{"formula": "CuAl3O6", "sg": "R-3", "xc": "r²SCAN+U", "theoretical electronic band gap [eV]": 1.5}
{"formula": "AcGe₃Rh", "sg": "I4mm, no. 107", "xc": "DFT-r2SCAN", "crystal density [g/cm³]": 8.79, "cohesive energy [eV atom⁻¹]": 4.89, "DOS at E_F [per eV per atom]": 0.315}
{"formula": "HfSbY", "sg": "P4/nmm, no. 129", "xc": "DFT-r2SCAN", "mean E_vac for a set of vacancies [eV]": 2.03}
{"formula": "BiCoZr", "sg": "F4̄3m, no. 216", "xc": "DFT-r2SCAN", "net magnetic moment μ [μB/atom]": 0.0}
{"formula": "LaO", "sg": "P3m1", "xc": "DFT-r2SCAN", "E_f [eV atom⁻¹]": -3.0}
{"formula": "FeO₆Si₂V", "sg": "P2₁/c, no. 14", "xc": "r²SCAN+U", "crystal density [g/cm³]": 3.91, "energy relative to competing phases [meV atom⁻¹]": 35}
{"formula": "Zr2CN", "sg": "R-3m", "xc": "DFT-PBEsol", "E_f [eV atom⁻¹]": -1.5}
{"formula": "SnIrTe", "sg": "P21/c", "xc": "r²SCAN+rVV10", "B_0 [GPa]": 120}
{"formula": "AlTe", "sg": "C2/m, no. 12", "case": "neutral vacant Al site, aluminum-rich environment", "xc": "r²SCAN+rVV10", "defect formation energy [eV]": 0.8}
{"formula": "C₉Sc₄V₆", "sg": "Cm, no. 8", "case": "He interstitial defect", "xc": "DFT-r2SCAN", "E_b of one added He atom [eV]": -1.96, "ΔV on adding one He atom [Å3]": 4.2, "He-induced change in net cell magnetic moment (one atom added) [μ_B]": 0.00}
{"formula": "Pd₄Sb₁₂Tl (100) surface", "sg": "Im3̄, no. 204", "xc": "DFT-r2SCAN", "surface energy per unit area [J/m2]": 0.5}
{"formula": "Al₂O₃", "sg": "P1̄, no. 2", "xc": "DFT-r2SCAN", "E_f [eV atom⁻¹]": -3.3, "experiment": "Al2O3 (phase not stated): formation enthalpy -1700 kJ/mol, or -3.5 eV/atom (298 K)"}
{"formula": "Mg₃NSb", "sg": "Pm3̄m, no. 221", "case": "neutral vacant N site, nitrogen-rich environment", "xc": "DFT-r2SCAN", "defect formation energy [eV]": 3.2}
{"formula": "RhW", "sg": "Pnma, no. 62", "xc": "DFT-r2SCAN", "net magnetic moment μ [μB/atom]": 0.0}
{"formula": "Ca₁₆Hf₁₅O₄₈Te", "sg": "P1, no. 1", "xc": "DFT-r2SCAN", "Debye velocity v_D [km s⁻¹]": 4.12, "maximum speed of sound in any direction [km s⁻¹]": 6.82, "lowest elastic wave velocity along any direction [km s⁻¹]": 3.51, "acoustic impedance Z (polycrystal) [MRayl]": 44.7, "minimum lattice thermal conductivity at 300 K (Cahill model) [W/mK]": 1.18}
{"formula": "In₂P₂S₅Se₃", "sg": "Cm, no. 8", "xc": "HSE06+D3", "theoretical electronic band gap [eV]": 2.1}